DFT results

Task: estimate the DFT (r2SCAN) result for an O vacancy with added Cl near the interface of amorphous SiO2 on amorphous InGaZnO4 (1.3 Å into the amorphous InGaZnO4 from interface 1) (remark: one site in one model; not checked against measurements).
Answer: binding energy of Cl relative to a free Cl atom (positive if bound), charge state +1 before and after binding 4.13 eV

Task: estimate the DFT (r2SCAN) result for oxygen vacancy with incorporated chlorine near the interface between amorphous Al₂O₃ and the amorphous InGa₃Zn₂O₈ beneath it (depth in a-Al₂O₃ = 0.7 Å, relative to interface 1) (remark: one site in one model; not checked against measurements).
Answer: binding energy of Cl relative to a free Cl atom (positive if bound), charge state +1 before and after binding 4.38 eV

Task: estimate the HISS result for an As dangling bond (backed by one Al, one Ga and one In) with added Cl near the interface of Al2O3 on As-terminated In0.5Ga0.5As(001) (within In₀.₅Ga₀.₅As at 0.8 Å from interface 2, formed by Al₂O₃ and the lower In₀.₅Ga₀.₅As(001) surface terminated by arsenic) (remark: one site in one model; the site was built around H, so may be tight; a lower structure may be missing; the passivant doesn't stay bonded at the defect; the defect moves or rebonds away from this site; not checked against measurements).
Answer: binding energy of Cl relative to a free Cl atom (positive if bound), charge state -1 before and after binding 2.74 eV

Task: estimate the HISS result for an O vacancy with added Cl near the interface of amorphous Al2O3 on amorphous InGaZnO4 (1.5 Å into the amorphous InGaZnO4 from interface 1) (remark: one site in one model; a nearby site is lower; a lower state of another sort isn't counted; a lower structure may be missing; not checked against measurements).
Answer: binding energy E_b referenced to an isolated Cl atom, positive for a bound state, for the Fermi level at the valence band maximum of amorphous InGaZnO₄ 0.67 eV and E_b(Cl) at E_F = midgap of a-InGaZnO₄ (vs. free Cl atom, E_b > 0 means bound) 2.44 eV

Task: estimate the DFT (r2SCAN) result for a complex of one oxygen vacancy and one added chlorine atom near the boundary between an amorphous Al₂O₃ film and bixbyite-phase In₂O₃(001) (depth in a-Al₂O₃ = 5.2 Å, relative to interface 1) (remark: one site in one model; a nearby site is lower; a lower state of another sort isn't counted; a lower structure may be missing; not checked against measurements).
Answer: chlorine binding energy relative to the gas-phase atom (Fermi level at the valence-band maximum of In₂O₃ in the bixbyite structure, positive if favourable) 2.13 eV, energy released on binding a free Cl atom with the Fermi level in the middle of the band gap of bixbyite In₂O₃ 2.97 eV and chlorine binding energy referenced to the isolated atom in the n-type limit (Fermi energy at the CBM of bixbyite In₂O₃, positive if favorable) 3.80 eV

Q: What does HISS give for an O vacancy with added Cl near the interface of amorphous HfO2 on amorphous In2O3 (1.0 Å into the amorphous HfO2 from interface 1) (remark: one site in one model; a lower structure may be missing; includes a wider rearrangement of the stack; not checked against measurements)?
A: The binding energy E_b referenced to an isolated Cl atom, positive for a bound state, for the Fermi level at the valence band maximum of amorphous In₂O₃ is 3.57 eV.

Task: estimate the hybrid DFT (HSE06) result for a Si dangling bond (backed by three O) with added Cl near the interface of SiO2 on the polar faces of 4H-SiC (4.6 Å into the amorphous SiO2 from interface 1, the Si face, (0001), of 4H-SiC against SiO2) (remark: one site in one model; the site was built around H, so may be tight; a lower structure may be missing; not checked against measurements).
Answer: binding energy of Cl relative to a free Cl atom (positive if bound), charge state 0 before and after binding 4.64 eV, Cl binding energy E_b (vs. free atom, positive = bound, E_F at the 4H-SiC VBM) 2.58 eV, energy released on binding a free Cl atom with the Fermi level in the middle of the 4H-SiC band gap 4.14 eV and BE w.r.t. free Cl atom (positive = bound, E_F at 4H-SiC CB edge) 4.61 eV

Q: What does DFT (r2SCAN) give for a Si dangling bond (backed by two Ge and one Si) with added Cl near the interface of HfO2/SiO2 on Si0.75Ge0.25(001) strained to Si (0.6 Å into the Si0.75Ge0.25 from interface 4, the lower (001) face of Si0.75Ge0.25 against SiO2) (remark: one site in one model; the site was built around H, so may be tight; a lower structure may be missing; not checked against measurements)?
A: The binding energy of Cl relative to a free Cl atom (positive if bound), charge state 0 before and after binding is 3.23 eV, the energy gain upon attaching an isolated chlorine atom with the electron chemical potential at the VBM of Si₀.₇₅Ge₀.₂₅ is 3.23 eV, the chlorine binding energy referenced to the isolated atom (Fermi energy at the center of the Si₀.₇₅Ge₀.₂₅ bandgap, positive if favorable) is 3.22 eV and the binding energy relative to an isolated Cl atom with the Fermi level at the conduction band minimum of Si₀.₇₅Ge₀.₂₅ (positive = bound) is 2.94 eV.

Q: What does hybrid DFT (HSE06) give for oxygen vacancy with incorporated chlorine near the interface between amorphous Al₂O₃ and the amorphous In₃GaZn₂O₈ beneath it (depth in a-Al₂O₃ = 0.4 Å, relative to interface 1) (remark: one site in one model; not checked against measurements)?
A: The binding energy of Cl relative to a free Cl atom (positive if bound), charge state +1 before and after binding is 5.01 eV.

Q: What does hybrid DFT (HSE06) give for a Si dangling bond (backed by two O and one Ge) with added Cl near the interface of SiO2 on Ge(001) (depth in a-SiO₂ = 1.1 Å, relative to interface 2) (remark: one site in one model; the site was built around H, so may be tight; a lower structure may be missing; not checked against measurements)?
A: The chlorine binding energy referenced to the free atom for a Fermi level at the germanium valence band edge (positive when bound) is 3.05 eV, the binding energy referenced to a single Cl atom in vacuum (Fermi level midway between the Ge VBM and CBM, positive for exothermic binding) is 3.39 eV and the binding energy relative to an isolated Cl atom with the Fermi level at the Ge conduction band minimum (positive = bound) is 3.72 eV.

Q: What does hybrid DFT (HSE06) give for a Si dangling bond (backed by three Si, a centre of the Pb family) with added Cl near the interface of SiO₂/Si(001) (model 3) (depth in Si = 0.9 Å, relative to interface 1) (remark: one site in one model; the site was built around H, so may be tight; a lower structure may be missing; not checked against measurements)?
A: The binding energy of Cl relative to a free Cl atom (positive if bound), charge state 0 before and after binding is 3.82 eV, the chlorine binding energy referenced to the free atom for a Fermi level at the silicon valence band edge (positive when bound) is 3.82 eV, the binding energy referenced to a single Cl atom in vacuum (Fermi level midway between the Si VBM and CBM, positive for exothermic binding) is 3.82 eV and the binding energy relative to an isolated Cl atom with the Fermi level at the Si conduction band minimum (positive = bound) is 3.54 eV.

Q: What does hybrid DFT (HSE06) give for an O vacancy with added Cl near the interface of orthorhombic Hf0.5Zr0.5O2(100) on amorphous SiO2 (located 0.3 Å inside the orthorhombic Hf₀.₅Zr₀.₅O₂ layer from interface 1) (remark: one site in one model; not checked against measurements)?
A: The binding energy (positive if bound) relative to a free Cl atom (Fermi level at the VBM of orthorhombic Hf0.5Zr0.5O2) is 0.98 eV.